Formula; Case; Method; Remark; Result
aqueous cleavage of the Si-C bond of the corner unit SiH-CH₂ of the Si₄(CH₂)₆ cage, H-terminated at its other corners (cluster model of SiC), by OH⁻; 3 further explicit waters, etchant at 1 mol/L, an alternative to the lowest path found, direct path with no adduct; LC-ωPBE-D3(BJ)/SMD//B3LYP-D4; this method missed its lab check; Gibbs energy barrier at 25 °C (largest rise from the reactants or any minimum reached first) 152.3 kJ/mol
Si-Si bond cleavage in SiH₂(SiH₃)-SiH₃ (a cluster model of silicon) by HF₂⁻ in aqueous solution; 1 further explicit water, etchant at 1 mol/L, associative path; ωB97M-V/C-PCM//B3LYP-D4; "this method missed its lab check; with so few waters the barrier may be far off"; "Gibbs energy barrier at 25 °C (largest rise from the reactants or any minimum reached first) 105.7 kJ/mol; log10 of the Eyring rate per bond in s⁻¹ (25 °C, 1 mol/L of etchant) -5.7"
the aqueous cleavage of the Si-O bond of Si(CH2CH2CF3)(CH3)2-OSiH3 (a cluster model of a silylated oxide or low-k film) by acid hydrolysis with H3O⁺; 3 further explicit waters, etchant at 1 mol/L, associative path; LC-ωPBE-D3(BJ)/SMD//B3LYP-D4; "this method missed its lab check; probably too high, as the hydronium must stay beside the bond"; "Gibbs energy barrier at 25 °C (largest rise from the reactants or any minimum reached first) 101.1 kJ/mol; log10 of the Eyring rate per bond in s⁻¹ (25 °C, 1 mol/L of etchant) -4.9"
cleavage of the B–O bond in the borosilicate glass model cluster B(OH)₂-OSi(OH)₃ by aqueous H₃PO₄; no further explicit waters, etchant at 1 mol/L, associative path; PBE0-D3(BJ)/SMD//B3LYP-D4; this method missed its lab check; "Gibbs energy barrier at 25 °C (largest rise from the reactants or any minimum reached first) 51.8 kJ/mol; log10 of the Eyring rate per bond in s⁻¹ (25 °C, 1 mol/L of etchant) 3.7"
Si–H bond of SiH₂(CH₃)–H, a cluster model of hydrogen-rich SiC or SiCO, cleaved by HF₂⁻ in water; 3 further explicit waters, etchant at 1 mol/L, associative path; DLPNO-CCSD(T)/CBS//B3LYP-D4 plus ωB97M-V/SMD solvation; this method missed its lab check; "Gibbs energy barrier at 25 °C (largest rise from the reactants or any minimum reached first) 87.7 kJ/mol; log10 of the Eyring rate per bond in s⁻¹ (25 °C, 1 mol/L of etchant) -2.6"
the aqueous oxidation of the Si-Si bond of SiF3-SiH2SiH3 (a cluster model of silicon) by peracetic acid; 3 further explicit waters, etchant at 1 mol/L, multistep oxidation; PBE0-D3(BJ)/SMD//B3LYP-D4; this method missed its lab check; "Gibbs energy barrier at 25 °C (largest rise from the reactants or any minimum reached first) 34.7 kJ/mol; log10 of the Eyring rate per bond in s⁻¹ (25 °C, 1 mol/L of etchant) 6.7"
OH⁻ attack on an AlCl₂(H₂O)-OAl(OH)₂(H₂O) cluster representing Al₂O₃ with Al–O bond rupture in aqueous medium; 3 further explicit waters, etchant at 1 mol/L, hydrolysis; ωB97M-V/C-PCM//B3LYP-D4; "this method missed its lab check; the metal has fewer neighbors than in many solids, so may react far more easily than its film; the metal may hold too few waters; ωB97M-V's barriers on metals are below measured ones; forms with a further bridge, which can be much lower, were left out"; "Gibbs energy barrier at 25 °C (largest rise from the reactants or any minimum reached first) 37.5 kJ/mol; log10 of the Eyring rate per bond in s⁻¹ (25 °C, 1 mol/L of etchant) 6.2"
aqueous-phase rupture of the Si–O linkage by the OH⁻ ion in zirconium silicate modeled as the cluster SiF₃-OZr(OH)₃; 3 further explicit waters, etchant at 1 mol/L, associative path; r2SCAN-D4/SMD//B3LYP-D4; "this method missed its lab check; the metal has fewer neighbors than in many solids, so may react far more easily than its film; the metal may hold too few waters; forms with a further bridge, which can be much lower, were left out"; "Gibbs energy barrier at 25 °C (largest rise from the reactants or any minimum reached first) 42.4 kJ/mol; log10 of the Eyring rate per bond in s⁻¹ (25 °C, 1 mol/L of etchant) 5.4"
aqueous cleavage of the Si-H bond of Si(OH)-H on an edge of a ten-atom cage cut from silicon and capped with H, as on a (100) face (a cluster model of silicon) by HF with H3O⁺; 3 further explicit waters, etchant at 1 mol/L, its parts already together, an alternative to the lowest path found, associative path; r2SCAN-D4/SMD//B3LYP-D4; this method missed its lab check; Gibbs energy barrier at 25 °C (largest rise from the reactants or any minimum reached first) 66.4 kJ/mol
silicon nitride wet-etch step in which water, aided by HF, cleaves the Si-N bond of the model cluster Si(NH₂)₂(OH)-NHSiH₃ in aqueous solution; 3 further explicit waters, etchant at 1 mol/L, associative path; ωB97M-V/C-PCM//B3LYP-D4; "this method missed its lab check; probably overstates the barrier, as another protonated group would leave first; ωB97M-V's Si-N barriers are far below those from measured etch rates"; "Gibbs energy barrier at 25 °C (largest rise from the reactants or any minimum reached first, even off the path) 71.6 kJ/mol; log10 of the Eyring rate per bond in s⁻¹ (25 °C, 1 mol/L of etchant) 0.3"
aqueous cleavage of the In-O bond of In(OH)2(H2O)-OZn(OH)(H2O)2 (a cluster model of an oxide of In, Ga, Zn or Sn, such as IGZO or ITO) by HF with H3O⁺; 3 further explicit waters, etchant at 1 mol/L, its parts already together, an alternative to the lowest path found, a path on which the metal first binds the new group; LC-ωPBE-D3(BJ)/SMD//B3LYP-D4; "this method missed its lab check; the metal has fewer neighbors than in many solids, so may react far more easily than its film; the metal may hold too few waters; ωB97M-V's barriers on metals are below measured ones; forms with a further bridge, which can be much lower, were left out"; Gibbs energy barrier at 25 °C (largest rise from the reactants or any minimum reached first) 41.7 kJ/mol
the aqueous cleavage of the Si-Cl bond of Si(SiH3)3-Cl (a cluster model of silicon after a halogen's etch) by HF; 2 further explicit waters, etchant at 1 mol/L, associative path; ωB97M-V/SMD//B3LYP-D4; this method missed its lab check; "Gibbs energy barrier at 25 °C (largest rise from the reactants or any minimum reached first) 58.2 kJ/mol; log10 of the Eyring rate per bond in s⁻¹ (25 °C, 1 mol/L of etchant) 2.6; log10 of the second-order Eyring rate constant per bond in L mol⁻¹ s⁻¹ (25 °C, dilute limit) 2.6"
the aqueous cleavage of the Si-F bond of Si(OH)3-F by water; 6 further explicit waters, in pure water, an alternative to the lowest path found, associative path; ωB97M-V/C-PCM//B3LYP-D4; this method missed its lab check; Gibbs energy barrier at 25 °C (largest rise from the reactants or any minimum reached first) 83.9 kJ/mol
the aqueous cleavage of the Sn-O bond of Sn(OH)-OSnOH (a cluster model of SnO) by H2O2 (keeping its O-O bond); 3 further explicit waters, etchant at 1 mol/L, an alternative to the lowest path found, direct path with no adduct; ωB97M-V/C-PCM//B3LYP-D4; "this method missed its lab check; the metal has fewer neighbors than in many solids, so may react far more easily than its film; the metal may hold too few waters; ωB97M-V's barriers on metals are below measured ones; forms with a further bridge, which can be much lower, were left out"; Gibbs energy barrier at 25 °C (largest rise from the reactants or any minimum reached first) 35.5 kJ/mol
the aqueous cleavage of the Si-O bond of Si(OH)3-OPO(OH)2 (a cluster model of phosphosilicate glass) by HF with HCl; 3 further explicit waters, etchant at 1 mol/L, its parts already together, an alternative to the lowest path found, associative path; LC-ωPBE-D3(BJ)/SMD//B3LYP-D4; this method missed its lab check; Gibbs energy barrier at 25 °C (largest rise from the reactants or any minimum reached first) 50.7 kJ/mol
the aqueous cleavage of the Si-O bond of Si(OSiH3)(OH)2-OSiH3 (a cluster model of SiO2) by F⁻; 6 further explicit waters, etchant at 1 mol/L, associative path; ωB97M-V/SMD//B3LYP-D4; this method missed its lab check; "Gibbs energy barrier at 25 °C (largest rise from the reactants or any minimum reached first) 58.9 kJ/mol; log10 of the Eyring rate per bond in s⁻¹ (25 °C, 1 mol/L of etchant) 2.5; log10 of the second-order Eyring rate constant per bond in L mol⁻¹ s⁻¹ (25 °C, dilute limit) 2.5"
the aqueous cleavage of the Si-C bond of Si(OH)3-CH3 (a cluster model of a low-k organosilicate) by F⁻; 2 further explicit waters, etchant at 1 mol/L, associative path; r2SCAN-D4/SMD//B3LYP-D4; this method missed its lab check; "Gibbs energy barrier at 25 °C (largest rise from the reactants or any minimum reached first) 139.4 kJ/mol; log10 of the Eyring rate per bond in s⁻¹ (25 °C, 1 mol/L of etchant) -11.6"
aqueous oxidation of the Si-H bond of SiH2(CH3)-H (a cluster model of hydrogen-rich SiC or SiCO) by H2O2; 3 further explicit waters, etchant at 1 mol/L, one-step oxidation; r2SCAN-D4/SMD//B3LYP-D4; this method missed its lab check; "Gibbs energy barrier at 25 °C (largest rise from the reactants or any minimum reached first) 104.9 kJ/mol; log10 of the Eyring rate per bond in s⁻¹ (25 °C, 1 mol/L of etchant) -5.6"
aqueous oxidation of the Ge-H bond of GeH2(GeH3)-H (a cluster model of germanium) by H2O2 with F⁻; 3 further explicit waters, etchant at 1 mol/L, its parts already together, one-step oxidation; r2SCAN-D4/SMD//B3LYP-D4; "this method missed its lab check; B3LYP-D4 and ωB97M-V disagree, so the saddle may be misplaced; ωB97M-V's barriers for Ge and SiGe are far above those from measured etch rates"; "Gibbs energy barrier at 25 °C (largest rise from the reactants or any minimum reached first) 96.9 kJ/mol; log10 of the Eyring rate per bond in s⁻¹ (25 °C, 1 mol/L of preassociated etchant) -4.2"
combined attack of HF and H₃O⁺ on an In(NH₂)₂(NH₃)-NHIn(NH₂)₂(NH₃) cluster representing InN with In–N bond rupture in aqueous medium; 3 further explicit waters, etchant at 1 mol/L, its parts already together, a path on which the metal first binds the new group; PBE0-D3(BJ)/SMD//B3LYP-D4; "this method missed its lab check; the metal has fewer neighbors than in many solids, so may react far more easily than its film; the metal may hold too few waters; ωB97M-V's barriers on metals are below measured ones; forms with a further bridge, which can be much lower, were left out"; "Gibbs energy barrier at 25 °C (largest rise from the reactants or any minimum reached first) 79.5 kJ/mol; log10 of the Eyring rate per bond in s⁻¹ (25 °C, 1 mol/L of preassociated etchant) -1.1"
Ge(GeH₃)₃-H + H₂O₂ + NH₃ in water, oxidation at the Ge-H bond (cluster model of germanium); 3 further explicit waters, etchant at 1 mol/L, its parts already together, one-step oxidation; LC-ωPBE-D3(BJ)/SMD//B3LYP-D4; "this method missed its lab check; ωB97M-V's barriers for Ge and SiGe are far above those from measured etch rates"; "Gibbs energy barrier at 25 °C (largest rise from the reactants or any minimum reached first) 165.1 kJ/mol; log10 of the Eyring rate per bond in s⁻¹ (25 °C, 1 mol/L of preassociated etchant) -16.1"
F⁻-induced rupture of the Si–Si bond in the model silicon cluster SiH₂F-SiH₃ in water with NH₄⁺ present; 3 further explicit waters, etchant at 1 mol/L, its parts already together, an alternative to the lowest path found, associative path; ωB97M-V/SMD//B3LYP-D4; "this method missed its lab check; rough, as a constrained structure stands in for a saddle"; Gibbs energy barrier at 25 °C (largest rise from the reactants or any minimum reached first) 65.1 kJ/mol
wet-chemical oxidation of the germanium–tin bond in Ge(OH)₃–SnH₃ (GeSn cluster model) by aqueous peracetic acid; 3 further explicit waters, etchant at 1 mol/L, multistep oxidation; PBE0-D3(BJ)/SMD//B3LYP-D4; this method missed its lab check; "Gibbs energy barrier at 25 °C (largest rise from the reactants or any minimum reached first) 81.9 kJ/mol; log10 of the Eyring rate per bond in s⁻¹ (25 °C, 1 mol/L of etchant) -1.6"
the aqueous oxidation of the Si-Sn bond of SiH3-SnH3 (a cluster model of SiGeSn) by H2O2; 3 further explicit waters, etchant at 1 mol/L, a second alternative to the lowest path found, multistep oxidation; r2SCAN-D4/SMD//B3LYP-D4; this method missed its lab check; Gibbs energy barrier at 25 °C (largest rise from the reactants or any minimum reached first) 91.8 kJ/mol